DFT-LDA gives Mn substituting for Bi (site 2 of 3) in Bi2Te (P-3m1) (1 in 24) (remark: doubtful: it includes the strain energy of another functional's geometry) a substitution energy of 0.65 eV.
DFT (PBEsol) predicts that silver at the cadmium position (Ag_Cd) (site 2 of 3) in ordered Cd0.5Zn0.5Te (#5) (1 in 9) has a substitution energy of 1.12 eV.
DFT (PBEsol) gives gallium at the boron position (Ga_B) in W3B2 (#127) (1 in 12) a substitution energy of 2.45 eV.
HSE06+D3(BJ) gives Ag substituting for Sb (3-fold site) in Sb2AsS2 (C2/m) (1 in 12) (remark: doubtful: it includes the strain energy of another functional's geometry) a substitution energy of 1.84 eV.